When AlAsSZn (No. 160) ((10-10) plane strained biaxially by +2%) is calculated with PBEsol (remark: doubtful), the mean high-frequency relative permittivity is 7.843 and the directionally averaged long-wavelength refractive index is 2.801.